rev-vdW-DF2 predicts that monolayer WS2 with an adsorbed Mn_2 cluster (no chemical reaction with the support) (remark: the same calculation in r2SCAN+rVV10 missed its lab check; rests on an intact structure that is metastable against reacting with the surface; the heaped form may be barely stable, or a saddle; its magnetic state differs between methods) has an energy of the heaped or upright form less the flat-lying form of 0.50 eV.

harmonic transition-state theory on rev-vdW-DF2 gives the reaction H2* → 2 H* on Si-terminated tetragonal MoSi2(112) precovered with 3.2 CH per nm² (1.24 nm² surface supercell) (remark: this method missed its lab check on clean surfaces' barriers; the surface itself rearranges) a log10 kf(200 °C) in s⁻¹ of 4.9, a log10 kf(300 °C) in s⁻¹ of 5.8, a log10 kf(400 °C) in s⁻¹ of 6.4, a log₁₀(k_−1/s⁻¹), reverse step, per site with θ = 1 for each reacting adsorbate, T = 300 °C of -2.6 and a log10(reaction probability per collision from the gas) at 300 °C, site blocking by the layer ignored of -6.0.

optB88-vdW//PBE0-D3(BJ) gives the gas-phase reaction SiF3CH3 → SiF2CH2 + HF (remark: not checked against measurements) an enthalpy change for the reaction at 298 K of 416.6 kJ mol⁻¹.

transition-state theory on optB88-vdW//r2SCAN+rVV10 gives the reaction PhSH → S* + C6H5* + H* (in which further bonds part too; PhSH = benzenethiol) on bare Ru(0001) slab (1.01 nm² periodic slab, gas held at 10 Pa) (remark: r2SCAN+rVV10 missed its lab check on sticking probabilities; other bonds change too; with estimated vibrations) a lg(r_net / s⁻¹) per site, competing pathways excluded, T = 150 °C of 4.4, a lg(r_net / s⁻¹) per site, competing pathways excluded, T = 250 °C of 4.3, a lg(r_net / s⁻¹) per site, competing pathways excluded, T = 350 °C of 4.3 and a lg(r_net / s⁻¹) per site, competing pathways excluded, T = 450 °C of 4.3.

HSE06 ΔSCF on r2SCAN geometries predicts that an O atom (neighbours Zn at 2.01 Å (which has 4 O), In at 2.07 Å (4 O), In at 2.20 Å (6 O); 2.69 Å from the defect) at an O vacancy (charge +2; the missing O was bonded to 2 In and 2 Zn; nearest metals Zn at 2.1 Å, In at 2.3 Å, In at 2.5 Å, Zn at 3.0 Å and Zn at 3.1 Å) in amorphous indium zinc oxide with an atomic In:Zn ratio of 1:1 (remark: not checked against measurements; a learned potential made the glass; without the cell's charged background, about 0.2 eV higher per unit of positive charge) has a ΔBE(O 1s) relative to the O mean in the defect-free film of 0.25 eV.

RPBE//r2SCAN+rVV10 gives the reaction H2(g) + C2H5* → H* + C2H6(g) (exchange with a surface group; the molecule's H atom bonds to the surface group's C atom, and the rest of the molecule stays on the surface) at a surface Ga atom on H-passivated GaN(0001), except at the reaction site (fractional H surface coverage 0.75, Ga-H at a neighbouring site, slab supercell with 1.05 nm² surface area per side) (remark: not checked against measurements) an activation energy with respect to the adsorbed reactant of 0.93 eV, a transition-state energy relative to the separated reactants of 0.97 eV, an Ea,rev (from adsorbed products) of 1.44 eV and an overall reaction barrier, maximum energy rise from any state to a subsequent state, including product desorption of 0.97 eV.

r2SCAN+rVV10 on rescaled r2SCAN geometries gives the oxygen interstitial (O_i) in trinickel silicide (Pm-3m) (most stable position, O coordination: 1 Si + 3 Ni, O precursor: H2O, by-product: H2) (remark: not checked against measurements) an E_sol (no ZPE) of 3.43 eV and an energy of solution corrected for zero-point vibrations using r2SCAN frequencies of 3.24 eV.

HSE06 gives Sn on Ga's site with added H near the interface of amorphous Al2O3 on amorphous InGa3Zn2O8 (0.7 Å into the amorphous InGa3Zn2O8 from interface 1) (remark: one site in one model) a net spin moment, q = +1 of 1 μ_B and a Hirshfeld spin moment of the Sn atom carrying the most spin, charge state +1 of 0.43 μ_B.

HISS gives interstitial hydrogen in amorphous In2O3 (Δμ = 0 relative to ½H2, EF = CBM, sample 3 with 180 atoms) (remark: a learned potential made the glass; not checked against measurements) a formation energy of the most favorable site in the +1 charge state of -1.41 eV and a defect formation energy at the lowest-energy site (q = -1, only the hydride counted for q = -1) of 0.98 eV.

HSE06 + transition-state theory with a kT/h prefactor predicts that near-interface oxygen vacancy in a-HfO2/a-In3GaZn2O8 (6.4 Å into the amorphous In3GaZn2O8 from interface 1, total charge +2, reaction: H in the O vacancy + H on a nearby anion → the vacancy + H2) (remark: one path at one site in one model; not checked against measurements) has a base-10 logarithm of the reverse rate constant (s⁻¹) including zero-point energy at 125 °C of 3.8 and a base-10 logarithm of the reverse rate constant (s⁻¹) including zero-point energy at 400 °C of 7.8.

r2SCAN+rVV10 predicts that the reaction Si-O + HF → Si-F + H-O of one molecule with one Si-O bond in a-SiO2 with a low mass density (a single typical 1.62 Å bond between the attacked Si (bound to 4 O) and the leaving O (bound to 2 Si, bond angle 129°)) (remark: the glass is a bond-switching model) has a ZPVE contribution to the reactant-complex energy (w.r.t. the infinitely separated molecule and glass) of 0.07 eV, a ZPE correction to the barrier measured from the separated reactants (free gas and empty glass) of 0.00 eV and a ΔE_ZPE for the reaction (starting from the free gas and the empty glass) of 0.11 eV.

PBEsol ΔSCF on r2SCAN+rVV10 geometries predicts that a surface N atom (bonded to 3 H and Si; donating an H bond to N; 0.9 Å below the adsorbate-free surface's top heavy atom) beside reacted MeSO3H (split into CH3O3S (on Si) and H (on N)) on amorphous Si3N4 with 4.3 NH2 and 4.3 NH per nm² (coverage 0.86 per nm²) (remark: its lab check passed, but had no case like this; one small patch, and a learned potential made the glass; the surface is metastable, as it has a lower form; other products may be lower) has an EB(N 1s) (adsorbate-free surface E_vac = 0, calibrated to one experimental line) of 405.39 eV and a XPS chemical shift of N 1s from the substrate component of 4.23 eV.